We ran r2SCAN meta-GGA on the AgAl3(111) surface (Pm-3m, cubic) (11.6 Å thick film) and found that its E_vac − EF is 4.01 eV. We ran rev-vdW-DF2 on the Al2Ru6Nb3Ti(10-10) surface (P-3m1, trigonal) (3.8 Å thick film) and found that its E_vac − EF is 4.43 eV.